DFT results

Calculations on LiAg4Zn4 (space group I4/mmm) with r2SCAN meta-GGA yield a bulk modulus of 90 GPa.